{"compound": "alpha-Al2O3", "system": "defect pair of an O interstitial and a Si substitutional on Al (O_i–Si_Al), charge -1, C1 symmetry, local vibrational mode: the highest of 2", "method": "r2SCAN", "remark": "its lab check passed, but had no case like this", "²⁸Si→³⁰Si isotope shift of the harmonic frequency for the defect's Si atom [cm-1]": -2.8, "change in harmonic vibrational frequency upon ¹⁸O labeling of the ¹⁶O atom of the defect [cm-1]": -10.5, "change in harmonic vibrational frequency on ¹⁸O labelling of one ¹⁶O lying 1.70 Å from the Si of the defect [cm-1]": -18.0}
{"compound": "GaN(10-10) surface without adsorbates", "system": "recoil ejection of Ga from the surface, Ga recoil of 10.73 eV, one trajectory, polar 25° from the outward normal, azimuth random among open directions, Ga 0.26 Å below the topmost atom with 3 bonds to surface N atoms, 0.99 nm² cell, 0 K", "method": "r2SCAN molecular dynamics", "local magnetic moment in the atomic spheres of the Ga at 105.38 fs [Bohr magnetons]": 0.01, "local magnetic moment in the atomic spheres of the Ga at 130.64 fs [Bohr magnetons]": 0.07}